First-principles data

Crystal	Case	Functional	Remark	Hf Bader charge (ground state) [e]	Atoms-in-molecules (AIM) charge on Hf with the core vacancy present and its charge counted [e]	Spread of the Hf 4f7/2 initial-state shifts across like atoms (highest minus lowest) [eV]
clean m-HfO₂(-111)	surface Hf atom (bonded to 6 O, and to O of the adsorbate; 0.8 Å below the adsorbate-free surface's top heavy atom; one of 2 alike) beside reacted H2O2 (split into HO2 (on Hf) and H (on O)), coverage 0.76 per nm²	r²SCAN on r²SCAN+rVV10 geometries	other products may be lower	2.64	2.79	0.17